| Crystal | Symmetry | System | Functional | Highest power factor over relaxation time (with a coefficient of at least 100 microvolt per K, 300 K) [×10¹⁰ W/(m K² s)] | Highest power factor over relaxation time (with a coefficient of at least 100 microvolt per K, 600 K) [×10¹⁰ W/(m K² s)] |
|---|---|---|---|---|---|
| BCuHg2S4 | #82 | electron transport | HSE06 with spin–orbit coupling | 1.7 | 4.7 |